Q: What does PBEsol+D3 give for the (010) surface of BaHOBr (Pnma) (4.3 Å film)?
A: The ionization energy is 6.35 eV.

Q: What does TM give for a 2D form of copper sulfate (CuSO$_{4}$)?
A: The ionization energy is 7.27 eV.